{"formula": "Au3SiBi", "sg": "Pmn21, No. 31", "xc": "r2SCAN", "V/N [Å³/atom]": 22}
{"formula": "CuAg2HF6", "sg": "Pmn21, No. 31", "xc": "r2SCAN", "V/N [Å³/atom]": 13}